DFT results

[r2SCAN] In5Rh2Sc4 in No. 10: B0 = 79 GPa
[r2SCAN+rVV10] CaSrAs2 in No. 189: L* = 67, color coordinate a* = -1, b* = 4, metric chroma C*ab = 4
[r2SCAN shifted to the HSE06 gap] ThNa3F7 in No. 8: long-wavelength limit of the optical refractive index n∞ = 1.41, electronic dielectric constant = 1.97, n(589 nm) = 1.41, double refraction at long wavelengths = 0.011, Δn at 589 nm = 0.011, Abbe number (νd) = 86
[r2SCAN] AlLu3O6 in No. 36: Pugh's ratio B/G = 2.16, speed of sound (longitudinal) = 5.54 km s⁻¹, vt = 2.96 km s⁻¹, average speed of sound = 3.31 km s⁻¹, TD = 427 K, minimum lattice contribution to the thermal conductivity = 1.2 W m-1 K-1